Task: estimate the SevenNet-l3i5 (machine-learned potential) result for VWO2 [R-3m].
Answer: lowest optical phonon at the zone centre (negative if imaginary) 169.1 cm⁻¹